Calculated properties

At the r²SCAN+rVV10 level, the reaction O-H* + Ru(EtCp)2 → O-Ru(EtCp)* + EtCpH (Ru(EtCp)2 = bis(ethylcyclopentadienyl)ruthenium) at a full inhibitor layer of benzoic acid (bound by PhCOOH + OH* → C7H5O2* + H2O; 0.7 per nm²) on amorphous SiO2 with a methylated surface, used as a model of SiOCH, having 2.8 Si-CH3 and 1.4 OH per square nanometer (1.45 nm² of surface per supercell) (remark: not checked against measurements; an unconfirmed saddle; one patch of a glass that a learned potential made; the slab may have a lower form) shows a transition-state energy (relative to the separated reactants) of 1.69 eV, an activation barrier (from the adsorbed state) of 2.49 eV and a shift of the transition-state energy by the inhibitor (inhibited less uninhibited surface, each at its best site) of 0.51 eV.